First-principles data

compound; symmetry; case; functional; remark; result
Ba3Sc2ZrO9; P-3m1, #164; -; r²SCAN+D3(BJ)-ATM; -; near-Fermi-level density of states (DOS, window half-width ≈ 0.4 eV) 0.800 states/eV per atom
SrMo2Si2C; P4/mmm, #123; neutral H interstitial, 24-atom host supercell; N12; -; near-Fermi-level density of states (DOS, window half-width ≈ 0.4 eV) 0.490 states/eV per atom
Ti2PtPd; Cmmm, #65; neutral O interstitial, 32-atom host supercell; HSE06; -; near-Fermi-level density of states (DOS, window half-width ≈ 0.4 eV) 0.780 states/eV per atom
Fe3Ge2; C2/m, #12; -; r2SCAN; -; "near-Fermi-level density of states (DOS, window half-width ≈ 0.4 eV) 0.488 states/eV per atom; spin polarisation in the vicinity of the Fermi level -12.30 %; largest atomic spin magnetic moment 2.441 μB"
Ba2PtAs2; C2/m, #12; -; r2SCAN; -; near-Fermi-level density of states (DOS, window half-width ≈ 0.4 eV) 0.418 states/eV per atom
RhCo5Pt2; I4/mmm; neutral Rh-on-Co antisite (next to 8 Co and 4 Pt), 32-atom cell; PBEsol; -; "near-Fermi-level density of states (DOS, window half-width ≈ 0.4 eV) 1.285 states/eV per atom; spin polarisation in the vicinity of the Fermi level -34.25 %; total magnetic moment per cell 38.42 μB; largest atomic spin magnetic moment 1.868 μB"
CaScSb; P4/nmm; neutral Sc-on-Ca antisite, 24-atom cell; HSE06; -; near-Fermi-level density of states (DOS, window half-width ≈ 0.4 eV) 0.543 states/eV per atom
PtMn; P4/mmm, #123; -; HSE06; doubtful: the run may have ended in a false, metastable or unconverged electronic or spin state; near-Fermi-level density of states (DOS, window half-width ≈ 0.4 eV) 0.283 states/eV per atom
Pt8ZrSn7; P-6m2; far pair; r2SCAN; -; "near-Fermi-level density of states (DOS, window half-width ≈ 0.4 eV) 0.403 states/eV per atom; pair association energy (negative favors association) 0.472 eV"
luzonite Cu3AsS4; -; -; TASK; -; near-Fermi-level density of states (DOS, window half-width ≈ 0.4 eV) 0.137 states/eV per atom
Sc8B15C; P-6m2, #187; -; SCAN; -; near-Fermi-level density of states (DOS, window half-width ≈ 0.4 eV) 0.271 states/eV per atom
plutonium(III) hydride (PuH3); P6_3/mmc, #194; substitutional Y impurity at the Pu site, sublattice concentration 1/6; r2SCAN; not the ground state; "near-Fermi-level density of states (DOS, window half-width ≈ 0.4 eV) 0.298 states/eV per atom; spin polarisation in the vicinity of the Fermi level 94.97 %; total magnetic moment per cell 24.98 μB; largest atomic spin magnetic moment 4.916 μB"